Computed values

CdZn6O7 (space group Imm2), neutral oxygen vacancy defect (site 2 of 4), 28-atom simulation cell by ωB97X -> theoretical width of the largest electronic gap close to EF 6.236 eV, theoretical E_LUMO − E_HOMO 6.236 eV
CdHg3Zn4S8 (space group P3m1), aluminum replacing zinc (site 2 of 4), 1/12 substitution by HSE06 -> theoretical width of the largest electronic gap close to EF 0.791 eV, theoretical E_LUMO − E_HOMO 0.000 eV